Compound	Symmetry	System	Method	Remark	Result
triclinic K2Cu3Se4O12	P-1	F on the O site (site 5 of 6), 1 in 24	r2SCAN	-	cell spin magnetic moment 5 μB; largest atomic spin magnetic moment 0.695 μB
hexagonal Bi2Ge3O9	P63/m	B on the Ge site, 1 in 6	r2SCAN	-	cell spin magnetic moment 1 μB; largest atomic spin magnetic moment 0.368 μB
Ba5Ta4O15	P-3m1	As substituting for O (site 3 of 3), 1 in 15	optB88-vdW	doubtful	cell spin magnetic moment 0.125 μB; largest atomic spin magnetic moment 0.069 μB
tetragonal FrLiWO4	I-4	neutral Li on the W site, 28-atom cell	PBEsol+SOC	doubtful: the cell's symmetry or starting geometry may have kept it from a lower structure	cell spin magnetic moment 4.993 μB; largest atomic spin magnetic moment 0.995 μB; largest magnitude of the atomic orbital moment μL 0.015 μB
tetragonal Ba2ZrTiO6	P4mm	Ta on the Zr site, 1 in 4	r2SCAN+D3(BJ)	doubtful	cell spin magnetic moment 0.333 μB; largest atomic spin magnetic moment 0.049 μB
Mg2VI6	P-1	Br substituting for I (next to 3 Mg), 1 in 24	r2SCAN+D3(BJ)	-	cell spin magnetic moment 12 μB; largest atomic spin magnetic moment 2.792 μB
tetragonal LiYB4H16	P-42m	neutral H interstitial, 44-atom cell	r2SCAN+SOC	-	cell spin magnetic moment 1 μB; largest atomic spin magnetic moment 0.354 μB; largest magnitude of the atomic orbital moment μL 0.000 μB
orthorhombic B3Si	Imma	vanadium on the Si site (site 1 of 2), 1 in 8	r2SCAN	-	cell spin magnetic moment 1 μB; largest atomic spin magnetic moment 0.790 μB
monoclinic SrAgBiSe3	P21/m	Sn on the Bi site, 1 in 4	AM05	doubtful	cell spin magnetic moment 0.004 μB; largest atomic spin magnetic moment 0.001 μB
orthorhombic Cd6S5Se	C222	neutral Cd-site vacancy (next to 4 S), 24-atom cell	WC	doubtful: the moment doesn't fit the electron count, so bands are partly filled on this k-mesh	cell spin magnetic moment 1.465 μB; largest atomic spin magnetic moment 0.192 μB
R-phase BiFeO3	-	Be on the Bi site, 1 in 8	MS0	-	cell spin magnetic moment 1 μB; largest atomic spin magnetic moment 3.985 μB
wurtzite AlN	-	Ag on the Al site, 1 in 36	r2SCAN+rVV10	-	cell spin magnetic moment 2 μB; largest atomic spin magnetic moment 0.403 μB
trigonal Ba3Hf2MnO9	P-3m1	neutral H interstitial defect, 30-atom cell	r2SCAN	-	cell spin magnetic moment 7 μB; largest atomic spin magnetic moment 3.385 μB
Sr2Bi2O5	P21/m	Ge substituting for Bi (site 2 of 2), 1 in 8	r2SCAN	-	cell spin magnetic moment 1 μB; largest atomic spin magnetic moment 0.126 μB
cubic Ti4Co7Ge6	Im-3m	As on the Co site (6-fold site), 1 in 14	r2SCAN	doubtful	cell spin magnetic moment 18.33 μB
trigonal Zn6S3Se2Te	P3m1	Cu on the Zn site (site 4 of 6), 1 in 18	DD-r2SCANH	doubtful	cell spin magnetic moment 0.000 μB; largest atomic spin magnetic moment 0.156 μB
monoclinic V2CdCl6	C2/m	Cr on the vanadium site, 1 in 6	rVV10	not the ground state	cell spin magnetic moment 19 μB; largest atomic spin magnetic moment 3.627 μB
β-MgMoO4	C2/m	Ga substituting for Mg (site 1 of 2), 1 in 8	r2SCAN+rVV10	-	cell spin magnetic moment 1 μB; largest atomic spin magnetic moment 0.103 μB
rhombohedral ordered In0.375Al0.625P	R3m	neutral P-site vacancy (site 3 of 8), 48-atom cell	PBEsol	doubtful: the moment doesn't fit the electron count, so bands are partly filled on this k-mesh	cell spin magnetic moment 0.851 μB; largest atomic spin magnetic moment 0.080 μB
Bi4Ge3O12	I-43d	In substituting for Ge, 1 in 6	r2SCAN+D3(BJ)-ATM	-	cell spin magnetic moment 1 μB; largest atomic spin magnetic moment 0.066 μB
tetragonal Al2Se2Te	I41md	Bi on the Se site, 1 in 16	AM05	-	cell spin magnetic moment 0.999 μB; largest atomic spin magnetic moment 0.258 μB
cubic Sc2Mn2O7	Fd-3m	Re on the Mn site, 1 in 8	r2SCAN+rVV10	-	cell spin magnetic moment 24 μB; largest atomic spin magnetic moment 2.760 μB
CoFe	Pm-3m	Rh substituting for Fe, 1 in 16	PBEsol	doubtful	cell spin magnetic moment 68.68 μB
monoclinic Na2TlFeO4	P2/m	Hf on the Tl site, 1 in 4	PBEsol+U	doubtful: the moment doesn't fit the electron count, so bands are partly filled on this k-mesh	cell spin magnetic moment 0.889 μB; largest atomic spin magnetic moment 4.246 μB
tetragonal In2Al2AsSb3	P-4m2	neutral Sb on the In site, 32-atom cell	PBEsol	doubtful	cell spin magnetic moment 0.208 μB; largest atomic spin magnetic moment 0.020 μB
monoclinic InGaAl3As5	Cm	neutral As-site vacancy (site 4 of 5), 30-atom cell	r2SCAN	doubtful: the moment doesn't fit the electron count, so bands are partly filled on this k-mesh	cell spin magnetic moment 0.778 μB; largest atomic spin magnetic moment 0.092 μB
monoclinic Li5NbO5	C2/c	neutral Li on the Nb site, 44-atom cell	WC	-	cell spin magnetic moment 4 μB; largest atomic spin magnetic moment 0.503 μB
CaP	P-62m	Pb substituting for P (site 1 of 2), 1 in 18	PBEsol	doubtful	cell spin magnetic moment 0.499 μB; largest atomic spin magnetic moment 0.062 μB
rhombohedral Li4CuCl5	R3m	neutral Cl-site vacancy (site 4 of 5), 40-atom cell	BEEF-vdW	-	cell spin magnetic moment 1.001 μB; largest atomic spin magnetic moment 0.013 μB
monoclinic In4Ga4Se7Te	Pm	Pb on the In site (site 1 of 4), 1 in 8	HSE06+D3(BJ)	doubtful	cell spin magnetic moment 0.500 μB; largest atomic spin magnetic moment 0.077 μB
RbMgBi	P4/nmm	neutral Mg vacancy, 24-atom cell	PBEsol	doubtful	cell spin magnetic moment 0.222 μB; largest atomic spin magnetic moment 0.029 μB
orthorhombic AgC4N3	Ima2	Rh on the Ag site, 16.7% Rh	r2SCAN+rVV10	-	cell spin magnetic moment 2 μB; largest atomic spin magnetic moment 1.427 μB